We ran r2SCAN+rVV10 on the etch step *GaCl + HCl(g) → *GaCl-Cl + H (on 1 N), where Cl is shared with Ga and Ga (HCl splitting its H-Cl bond) on GaN(0001) at θ(Cl) = 0.75 ML with respect to top-layer Ga (Ga site, starting bonds (Å): N 1.94, N 1.95, N 1.97, Cl 2.17, cell 1.05 nm²) (remark: the polar slab has an unscreened field) and found that its ZPE correction to E_ads before reaction is 0.03 eV and its ΔE_ZPE for the reaction, from isolated reactants to product is 0.16 eV.